Calculations on the gas-phase dissociation WO(OH)⁺ → WO⁺ + OH with ωB97M-V//ωB97X-D3(BJ) (remark: not checked against measurements) yield a reaction energy for dissociation at 0 K of 4.76 eV.
With ωB97M-V//ωB97X-D3(BJ), we obtain for the CoBr2⁺ + O dissociation channel of the isolated, rearranged CoOBr2⁺ ion (remark: not checked against measurements; unsure, as CCSD(T) disagrees; a ground state's spin is unsure) a reaction energy for dissociation at 0 K of 2.78 eV.